Computed values

formula	symmetry	functional	average volume per atom [Å³ per atom]
Co$_{2}$MgSi	P4/mmm	r²SCAN	11.8